Calculated properties

Calculations on Fe replacing Mn (Fe_Mn) in manganese ditelluride (Pa-3) (site fraction 1/8) with DFT (PBEsol) (remark: doubtful) yield a lattice constant a of 6.285 Å, a mean distance from the doped site to its 6 nearest neighbours of 2.567 Å and a change in volume per atom of -0.292 %.

With DFT (PBEsol), we obtain for FrCdI3 (C2/m) an energy of formation of -1.13 eV per atom.

With r2SCAN+D3(BJ)+SOC, we obtain for CsSnFBr2 (P2_1/m) a hole mass (harmonic mean over directions) of 1.404 m_e.

With DFT (PBEsol), we obtain for CoSn4(110) (Ccce) (10.9-Å-thick slab) a mean distance to the nearest neighbour of 2.560 Å, a distance between the film's outermost nuclei of 9.902 Å and a shortest distance between two atoms of 2.536 Å.

With PET-OMat-S (machine-learned potential), we obtain for Mn2In3 (P4/m) (remark: not the ground state) a volume of 19.5 Å³ per atom.

Calculations on Pb2Sn4S3Se3(10-10) (P-3m1) (7.2-Å-thick slab) with BEEF-vdW (remark: doubtful: it includes the strain energy of another functional's geometry) yield a surface energy of 0.28 J/m².

Calculations on CdZnGeO4 (Cm) with r2SCAN meta-GGA yield a computed widest gap near the Fermi level of 1.110 eV and a computed gap between filled and empty levels of 1.110 eV.

Calculations on CuIn4AlSe8 (P-42m) with GW (G0W0@r2SCAN) yield a computed widest gap near the Fermi level of 0.840 eV and a computed gap between filled and empty levels of 0.840 eV.